DFT results

Compound  Space group  System  Method  Remark  Substitution energy [eV]
AgCo₂Cu  I4/mmm, #139  Pd substituting for Cu, 1 in every 9 substituted  r²SCAN  doubtful: it includes the strain energy of another functional's geometry  -0.1
La3Ir2PtSn3  P31m  Ga substituting for Sn, 1 in 9  r²SCAN+SOC  doubtful: it includes the strain energy of another functional's geometry  0.3
MgHgTe2  I-42d  As substituting for Te, 1 in 20  r²SCAN+SOC  doubtful: it includes the strain energy of another functional's geometry  1.4
CoRh₃Ti₄  P4/mmm, #123  vanadium substituting for Ti (13-fold site), 1 in every 16 substituted  r²SCAN+rVV10  doubtful: it includes the strain energy of another functional's geometry  0.6
Co₄Ga₃Mg  R3̄m, #166  In substituting for Ga (8-fold site), 1 in every 12 substituted  HSE06  -  1.4
Sc10Sb3As3  P-62m  Sn substituting for As, 1 in 6  HSE06  -  1.0
BiCuSr  P6̄m2, #187  Te substituting for Bi, 1 in every 8 substituted  PET-MAD-S 1.6 (machine-learned potential)  -  -1.0
cristobalite-type NOP  I2₁2₁2₁, #24  Sb substituting for P, 1 in every 12 substituted  HSE06  -  4.1
BaMg₂Si₂  I4/mmm, #139  Y substituting for Ba, 1 in every 5 substituted  PBEsol  -  0.5
lithium niobite (LiNbO₂)  P6₃/mmc, #194  Re substituting for Li, 1 in every 8 substituted  PBEsol  -  9.1
Cd2Zn4SSe5  Cm  Hg substituting for Zn (site 4 of 4), 1 in 12  GAM  doubtful: it includes the strain energy of another functional's geometry  1.1
La2YLuO6  P21/c  Hf substituting for Lu, 1 in 4  optB88-vdW  doubtful: it includes the strain energy of another functional's geometry  1.5
chalcopyrite copper aluminum disulfide  -  Se substituting for Cu, 1 in every 8 substituted  HSE06  doubtful: it includes the strain energy of another functional's geometry  3.5
ClGa₄La₃  I4/mcm, #140  S substituting for Cl, 1 in every 4 substituted  PBEsol  -  -0.6
YScPd4Sn2  R-3m  Sb substituting for Sn, 1 in 8  r²SCAN  -  -0.1
zinc metasilicate ilmenite  -  Co substituting for Zn, 1 in every 8 substituted  PBEsol  -  2.0